Simulation summary

YCo₅ (P6/mmm), -0.75% uniaxial deformation along [0001] / SevenNet-0 (machine-learned potential) / energy relative to the unstrained cell 0.416 meV/atom / uniaxial stress, positive in tension -1.283 GPa
FePtNi (P3m1), -1.5% biaxial strain in the (0001) plane, other dimensions held / EAM (force field) / energy relative to the unstrained cell 7.462 meV/atom / mean in-plane stress, positive in tension -6.822 GPa
WMo (Cmmm), +1.5% uniaxial strain along [001], other dimensions held / DFT (PBEsol) (remark: doubtful) / energy relative to the unstrained cell 4.619 meV/atom
La₅YO₉ (P3m1), (0001) biaxial strain, ε = +2.4% / MACE-MPA-0+D3(BJ) (machine-learned potential) / energy relative to the unstrained cell 11.01 meV/atom / mean in-plane stress, positive in tension 4.568 GPa